r2SCAN meta-GGA run on Cu₈Ge₃ (copper germanide) (C2/m), Zn at an interstitial site (Znᵢ) finished: voltage for inserting one zinc atom = -0.13 V, volume change on inserting one Zn atom = 37.3 Å^3, change in total magnetization of the cell upon insertion of one Zn atom = 0.00 μB